At the LDA level, ordered Zr0.5Ti0.5TaN2 (Pmm2) (+1% biaxial strain parallel to (001)) shows a density of states within about 0.2 eV of the Fermi energy of 0.357 states/eV per atom. At the GGA-PBEsol level, HfNi3 (Pmmn) shows a density of states within about 0.2 eV of the Fermi energy of 0.458 states/eV per atom, an arithmetic mean of the Voigt and Reuss shear moduli of 76.41 GPa, an E_VRH of 203.1 GPa, a Poisson's ratio (Hill) of 0.329, a longitudinal sound velocity v_l (polycrystalline) of 5.055 km/s and a polycrystalline transverse sound velocity of 2.553 km/s. At the GGA-PBEsol level, AlMn2Pt3 (P4mm) shows a density of states within about 0.2 eV of the Fermi energy of 0.603 states/eV per atom, a spin polarisation of the electronic states near the Fermi level of 25.51 % and a maximum spin magnetic moment on a single atom of 3.424 Bohr magnetons. According to r²SCAN, LaNiGaSi (Cmcm) has a density of states within about 0.2 eV of the Fermi energy of 0.522 states/eV per atom, an arithmetic mean of the Voigt and Reuss shear moduli of 55.45 GPa, an E_VRH of 140.3 GPa, a Poisson's ratio (Hill) of 0.265, a longitudinal sound velocity v_l (polycrystalline) of 5.168 km/s and a polycrystalline transverse sound velocity of 2.920 km/s. At the r²SCAN+SOC level, In3Ru7 (C2/m) shows a density of states within about 0.2 eV of the Fermi energy of 0.916 states/eV per atom. At the GGA-PBEsol level, Au3Ba2Ge (Imm2) shows a density of states within about 0.2 eV of the Fermi energy of 0.489 states/eV per atom. At the SCAN level, Al2CoNi (Fm-3m) shows a density of states within about 0.2 eV of the Fermi energy of 0.216 states/eV per atom, a spin polarisation of the electronic states near the Fermi level of 36.94 % and a maximum spin magnetic moment on a single atom of 1.166 Bohr magnetons. At the SG4 level, GePd2 (P4/nmm) (-2.4% biaxial strain parallel to (001)) shows a density of states within about 0.2 eV of the Fermi energy of 0.176 states/eV per atom, a strain energy of 15.87 meV/atom and a mean in-plane stress (negative in compression) of -7.326 GPa. According to r²SCAN+rVV10, CuNi4SbSn2 (I4/mmm) has a density of states within about 0.2 eV of the Fermi energy of 0.604 states/eV per atom. At the TM level, AlTiV (I4mm) shows a density of states within about 0.2 eV of the Fermi energy of 1.034 states/eV per atom, an average v_F of 2.181 10⁵ m/s, a spin polarisation of the electronic states near the Fermi level of 15.71 % and a maximum spin magnetic moment on a single atom of 0.890 Bohr magnetons. According to LAK, β-WB (Cmcm) (+1.6% uniaxial strain along [010]) has a density of states within about 0.2 eV of the Fermi energy of 0.375 states/eV per atom and an average v_F of 6.982 10⁵ m/s. At the rSCAN level, CoPtY2 (P4/mmm) shows a density of states within about 0.2 eV of the Fermi energy of 0.430 states/eV per atom, an average v_F of 6.218 10⁵ m/s, a spin polarisation of the electronic states near the Fermi level of 32.69 % and a maximum spin magnetic moment on a single atom of 1.498 Bohr magnetons. According to OFR2, MoRh (P4/mmm) has a density of states within about 0.2 eV of the Fermi energy of 0.512 states/eV per atom and an average v_F of 7.308 10⁵ m/s. At the LDA level, CrV3Zr2 (R-3m) shows a density of states within about 0.2 eV of the Fermi energy of 1.436 states/eV per atom. According to SCAN+rVV10, Al5Mn2Mo (I4/mmm) (uniaxially strained by -4.5% along [100]) has a density of states within about 0.2 eV of the Fermi energy of 0.460 states/eV per atom, a spin polarisation of the electronic states near the Fermi level of 15.19 % and a maximum spin magnetic moment on a single atom of 2.757 Bohr magnetons. According to LDA, BaZnPb2 (I4/mmm) (+1.5% uniaxial strain along [110]) has a density of states within about 0.2 eV of the Fermi energy of 0.509 states/eV per atom. At the GGA-PBEsol level, Au3Cu2 (R-3m) (keeping the Pd3Cu2 lattice) shows a density of states within about 0.2 eV of the Fermi energy of 0.283 states/eV per atom, an arithmetic mean of the Voigt and Reuss shear moduli of 64.04 GPa, an E_VRH of 179.5 GPa, an elastic stiffness c11 of 450.9 GPa, an elastic stiffness c12 of 272.2 GPa and an elastic stiffness c13 of 222.5 GPa. At the LDA level, AuF2 (Cmce) (remark: doubtful: a missing or small moment may come from starting with too little spin, or none) shows a density of states within about 0.2 eV of the Fermi energy of 0.481 states/eV per atom. According to HSE12s, Ir4Mn5 (I4/mmm) (remark: not the ground state) has a density of states within about 0.2 eV of the Fermi energy of 0.565 states/eV per atom, a spin polarisation of the electronic states near the Fermi level of 15.57 % and a maximum spin magnetic moment on a single atom of 4.457 Bohr magnetons. According to GGA-PBEsol, BiEuLi (P63/mmc) has a density of states within about 0.2 eV of the Fermi energy of 2.198 states/eV per atom, a spin polarisation of the electronic states near the Fermi level of 99.09 % and a maximum spin magnetic moment on a single atom of 6.618 Bohr magnetons. At the r²SCAN+rVV10 level, Ta3B2 (P4/mbm) (+0.5% uniaxial strain along [100]) shows a density of states within about 0.2 eV of the Fermi energy of 0.240 states/eV per atom. At the GAM level, Ag4Sn (C2/m) (+3.6% (100) biaxial strain, out-of-plane dimension fixed) shows a density of states within about 0.2 eV of the Fermi energy of 0.309 states/eV per atom. At the rev-vdW-DF2 level, GeSbScTe4 (R3m) shows a density of states within about 0.2 eV of the Fermi energy of 0.120 states/eV per atom. According to LDA, AgO3Y (R-3c) has a density of states within about 0.2 eV of the Fermi energy of 0.205 states/eV per atom. According to HSE, Al5CoCu2NiRu (Amm2) (uniaxially strained by -3.6% along [001], zero transverse strain) has a density of states within about 0.2 eV of the Fermi energy of 0.192 states/eV per atom, a spin polarisation of the electronic states near the Fermi level of 11.08 % and a maximum spin magnetic moment on a single atom of 1.294 Bohr magnetons. According to r²SCAN-L, Sc5GaTe4 (I4/m) (at 0.5 GPa) has a density of states within about 0.2 eV of the Fermi energy of 0.532 states/eV per atom. At the HSE level, Mn4RhTa5 (P4/mmm) shows a density of states within about 0.2 eV of the Fermi energy of 0.414 states/eV per atom. According to optPBE-vdW, O2Pb (I41/amd) has a density of states within about 0.2 eV of the Fermi energy of 0.560 states/eV per atom. According to r²SCAN, Co5NiRu2 (I4/mmm) has a density of states within about 0.2 eV of the Fermi energy of 0.887 states/eV per atom, a spin polarisation of the electronic states near the Fermi level of -39.14 % and a maximum spin magnetic moment on a single atom of 1.919 Bohr magnetons. At the LDA level, Co3Mo (I4/mmm) (keeping the MoPt3 lattice) shows a density of states within about 0.2 eV of the Fermi energy of 1.574 states/eV per atom, an average v_F of 2.043 10⁵ m/s, a spin polarisation of the electronic states near the Fermi level of -44.64 % and a maximum spin magnetic moment on a single atom of 1.204 Bohr magnetons. At the OFR2 level, GaNiW6 (Pm-3) (+3.6% biaxial strain parallel to (110)) shows a density of states within about 0.2 eV of the Fermi energy of 0.621 states/eV per atom. At the HSEsol level, Au2GaPb2 (Cmc21) shows a density of states within about 0.2 eV of the Fermi energy of 0.239 states/eV per atom.